{"compound": "double perovskite Nd2MgIrO6", "method": "r²SCAN", "MFA critical temperature neglecting the 4f magnetic moments [K]": 22, "Curie–Weiss temperature excluding 4f moments [K]": 19, "magnon energy bandwidth [meV]": 19, "speed of the fastest magnons [km/s]": 2.4}
{"compound": "RuTeSe", "space_group": "Fdd2", "method": "r²SCAN", "Vzz at the Se nucleus [×10²¹ V/m²]": 23.4, "EFG asymmetry parameter η at the Se site": 0.24}